DFT results

Q: What does r2SCAN give for YRh4Ga2Al (space group No. 166)?
A: The interband imaginary permittivity ε″ at 0.5 eV is 21, the interband imaginary permittivity ε″ at 0.75 eV is 24, the interband imaginary permittivity ε″ at 1 eV is 26, the interband imaginary permittivity ε″ at 1.25 eV is 30, the interband imaginary permittivity ε″ at 1.5 eV is 26 and the interband imaginary permittivity ε″ at 2 eV is 20.